orthorhombic CuCo (space group Cmme) by LAK => magnetization M 0.9 μB/atom
rhombohedral RuPbO3 (space group R3m), on the lattice of PbZrO3 by PBEsol => magnetization M 0.4 μB/atom
cubic RuSrO3 (space group Pm-3m), at 10 GPa by PBEsol => magnetization M 0.3 μB/atom; vs measured: RuSrO3 (GdFeO3-type orthorhombic perovskite, Pnma) at ambient pressure: saturation moment per atom = 0.32 μB (approximate)
cubic PbFe3 (space group Fm-3m) by PBEsol => magnetization M 1.7 μB/atom
V4GaS8 (space group F-43m), +2.4% uniaxial strain along [001] by PBE => magnetization M 0.4 μB/atom; vs measured: unstrained V4GaS8 (F-43m): saturation moment per atom = 0.062 μB
orthorhombic RuGdB4 (space group Pbam) by PBE+U => magnetization M 1.2 μB/atom
tetragonal CoLiCsF4 (space group P4/mmm), at 4.5 GPa by HSE03 (remark: doubtful) => magnetization M 0.0 μB/atom
orthorhombic PbCoLa3O8 (space group Cmcm) by r2SCAN => magnetization M 0.0 μB/atom
MnFeNi6 (space group P4/mmm), +3.6% biaxial strain in the (110) plane by PBEsol => magnetization M 1.2 μB/atom
hexagonal Ru2VBa3O9 (space group P63/mmc) by r2SCAN => magnetization M 0.0 μB/atom
BaZrNi10 (space group P6/mmm), +2% biaxial strain in the (0001) plane by PBEsol => magnetization M 0.3 μB/atom
Cs5Co2FeO6 (space group I-42d) by r2SCAN => magnetization M 0.1 μB/atom
trigonal InCoAu2 (space group P3m1) by PBEsol => magnetization M 0.4 μB/atom
orthorhombic FeMoB2 (space group Pmc21), -2% biaxial strain in the (100) plane by PBEsol => magnetization M 0.4 μB/atom
cubic IrSrBa2O6 (space group Fm-3m), -1% uniaxial strain along [001] by PBEsol (remark: not the ground state; doubtful) => magnetization M 0.0 μB/atom
L12 NiFe3, +1% uniaxial strain along [001], other dimensions held by PBE => magnetization M 1.8 μB/atom